Bi3SbS6 (Pm), anion: S; r2SCAN+rVV10; reaction energy for hydrolysis to H2S 0.32 eV per H₂O